First-principles data

According to r2SCAN+rVV10, a (001) slab of FeSr2O3 (space group Immm) (12.4 Å thick layer) has a surface energy per unit area of 0.87 J m⁻².

At the r2SCAN+SOC level, a (100) slab of Zn4HgS3Se2 (space group Imm2) (7.9 Å thick layer) (remark: doubtful: it includes the strain energy of another functional's geometry) shows a surface energy per unit area of 0.41 J m⁻².

According to r²SCAN, the (110) surface of CaNiGa2 (space group Cmcm) (7.4 Å film) has a surface energy per unit area of 1.22 J m⁻².

According to r²SCAN, the (110) surface of MgYPdAu (space group F-43m) (4.8 Å film) has a surface energy per unit area of 1.00 J m⁻².

According to EAM (force field), the (101) surface of Co5Pt4Ni4 (space group I4/m) (10.2 Å film) has a surface energy per unit area of 2.60 J m⁻².

At the OFR2 level, a (10-11) slab of Ir2RuSi2 (space group P-3m1) (11.4 Å thick layer) (remark: doubtful: it includes the strain energy of another functional's geometry) shows a surface energy per unit area of 2.17 J m⁻².

According to r2SCAN+SOC, the (0001) surface of GaSb (space group R-3m) (14.2 Å film) (remark: doubtful: it includes the strain energy of another functional's geometry) has a surface energy per unit area of 0.71 J m⁻².

At the BEEF-vdW level, a (010) slab of Zn5SeTe4 (space group Cm) (8.5 Å thick layer) (remark: doubtful: it includes the strain energy of another functional's geometry) shows a surface energy per unit area of 0.27 J m⁻².

At the optPBE-vdW level, the (010) surface of BaSr2RhO5 (space group Immm) (8.9 Å film) (remark: doubtful: it includes the strain energy of another functional's geometry) shows a surface energy per unit area of 1.61 J m⁻².

According to PET-OMAD-S+D3(BJ) (machine-learned potential), a (11-20) slab of InLi2RbCl6 (space group R-3) (6.4 Å thick layer) has a surface energy per unit area of 0.29 J m⁻².

According to PBEsol, a (100) slab of SnAg2Y2 (space group P4/mbm) (11.4 Å thick layer) has a surface energy per unit area of 1.20 J m⁻².

At the HSE06 level, the (110) surface of Pd7Al3 (space group C2/m) (3.9 Å film) (remark: doubtful: it includes the strain energy of another functional's geometry) shows a surface energy per unit area of 1.60 J m⁻².